| crystal | space group | system | method | remark | result |
|---|---|---|---|---|---|
| InGaZnO4 | #10 | point defect V_O, with its cations ordered, on the O site with 3 In + 1 Zn neighbours at a mean 2.12 Å, net spin 0 μB at charge +2 and 1 μB at charge +1, in a metastable form at charge +2 | r2SCAN | one charge is never the lowest (negative U) | mass-weighted displacement ΔQ between the charge states (+2/+1) 6.60 amu^½ Å; largest displacement of an atom between the charge states (+2/+1) 0.54 Å |
| Si dangling bond (Ge, O, Si back bonds) near the interface in HfO2/SiO2/Si0.75Ge0.25(001) strained to match Si | - | 0.6 Å into the Si0.75Ge0.25 from interface 1, the upper (001) face of Si0.75Ge0.25 against SiO2, total charge 0, reaction: Si-H + NH3 → Si-NH2 + H2 | RPBE | one path at one site in one model; an end point may not be fully relaxed; not checked against measurements | energy of the initial state relative to the neutral passivated site alone and NH3 in the gas -1.25 eV; energy of the transition state relative to the neutral passivated site alone and NH3 in the gas 2.49 eV |
| an adlayer of CHC on Sc/Si-terminated ScSi(010) (axes c < a < b) | - | 1.16 nm² cell | RPBE//rev-vdW-DF2 | not checked against measurements | mean formation energy per adsorbate (6.9 per nm², against CH4(g) and H2(g)) 3.97 eV |
| monoclinic HfO2 | - | point defect Mn_Hf, charge -2, spin 5/2, about C1 symmetry, nucleus: O with 2 Hf at 1.98 to 2.05 Å and 1 Mn at 2.11 Å, 2.11 Å from the atom with the most spin | HSE06 | - | principal ¹⁷O hyperfine value (smallest in size) -6.26 MHz; principal ¹⁷O hyperfine value (middle in size) -6.81 MHz; principal ¹⁷O hyperfine value (largest in size) -9.62 MHz; core-polarization part of the isotropic ¹⁷O hyperfine coupling 0.61 MHz |
| an As dangling bond (backed by one Al, one Ga and one In) with added F near the interface of Al2O3 on As-terminated In0.5Ga0.5As(001) | - | 1.1 Å into the In0.5Ga0.5As from interface 1, the upper As-terminated (001) face of In0.5Ga0.5As against Al2O3 | r2SCAN | one site in one model; the site was built around H, so may be tight; a lower structure may be missing; the passivant doesn't stay bonded at the defect; the defect moves or rebonds away from this site; not checked against measurements | binding energy (positive if bound) relative to a free F atom (charge 0 before and after) 5.59 eV; binding energy (positive if bound) relative to a free F atom (charge -1 before and after) 5.49 eV; binding energy (positive if bound) relative to a free F atom (Fermi level at the VBM of In0.5Ga0.5As) 5.31 eV; binding energy (positive if bound) relative to a free F atom (Fermi level at mid-gap of In0.5Ga0.5As) 5.40 eV; binding energy (positive if bound) relative to a free F atom (Fermi level at the CBM of In0.5Ga0.5As) 5.50 eV |
| gaseous ZnMe2(NCMe) | - | name: (acetonitrile)dimethylzinc | ωB97X-D3(BJ) | - | Zn-C distance (center to ligand) 1.957 Å; Zn-N distance 2.507 Å; C-Zn-C angle 168 degrees; smallest C-Zn-N angle 95 degrees; largest C-Zn-N angle 97 degrees |
| TiN | Fm-3m | B step (close-packed, with a triangular microfacet) on the N-ended (111) surface, unreconstructed, one layer high, from the vicinal (331) surface with terraces 6.0 Å wide, lowest-energy edge termination in PBEsol at midway chemical potentials, whose least coordinated atom is N with 3 neighbours, with 0.67 fewer N atoms per period than the crystal and its terraces would have | RPBE on rescaled PBEsol geometries | the same calculation in r2SCAN+rVV10 missed its lab check; the unreconstructed terrace may be unstable against steps | step formation energy per period (chemical potentials midway between the pure elements' limits) -335 meV; step formation energy per length (chemical potentials midway between the pure elements' limits) -110.7 meV/Å; step formation energy per period (Ti-rich, at pure Ti's chemical potential) -1358 meV; step formation energy per period (N-rich, at pure N's chemical potential) 688 meV |
| adlayer of atomic Mo on Mo/N-terminated β-Mo2N(001) | - | 1.08 nm² cell | rev-vdW-DF2 | not checked against measurements; the surface itself rearranges; lies above a mixture of thinner and denser layers in rev-vdW-DF2 | mean formation energy per adsorbate (7.4 per nm², against Mo(s)) 1.01 eV |
| Cu + Y system (two neutral atoms in free space) | - | lowest electronic state found, relative to the separate atoms | scalar-relativistic PBE0 | not checked against measurements | interaction energy (2 Å apart) 0.168 eV; interaction energy (2.2 Å apart) -1.010 eV |
| Ga-Zn-O in the amorphous phase (Ga:Zn at. ratio 1:1) | - | O atom (bonded to 1 Ga and 2 Zn; 3.81 Å from the defect) at interstitial H (charge -1; as a hydroxyl; nearest metals Ga at 2.5 Å, Ga at 2.5 Å, Zn at 2.5 Å, Zn at 2.6 Å and Zn at 2.8 Å) | r2SCAN | not checked against measurements; a learned potential made the glass; metals trap two of the electrons, and in HSE06 such forms are almost never as stable as charge +1; without the cell's charged background, about 0.2 eV higher per unit of positive charge; with the core hole its sign may differ | initial-state O 1s binding-energy shift (relative to its element's mean in the defect-free film) -0.57 eV; initial-state O 1s binding-energy shift (relative to the same atom without the defect) -0.20 eV |
| AuAl | P21/m | (010) top surface, current in that plane and perpendicular to [100], single crystal with fully diffuse surfaces | r²SCAN + a Boltzmann size-effect model | not checked against measurements; its bulk resistivity comes from a calculation that missed its lab check | square-wire resistivity at 295 K (5 nm wide) 19.9 μΩ cm; square-wire resistivity at 295 K (10 nm wide) 13.9 μΩ cm; square-wire resistivity at 295 K (20 nm wide) 10.9 μΩ cm |
| w-InN | - | point defect As_N, with the pure elements as reservoirs | HSE06 | an unsure finite-size correction; not checked against measurements | formation energy with Fermi level in mid gap 0.97 eV; most stable charge with Fermi level in mid gap 0.00 e; formation energy with Fermi level at valence band top (charge 0) 0.97 eV |